First-principles data

ordered Sn<sub>0.0625</sub>Ge<sub>0.375</sub>Si<sub>0.5625</sub> [Pm], neutral interstitial H atom, 32 atoms per supercell; DFT (r2SCAN); largest displacement of a host atom 0.583 angstrom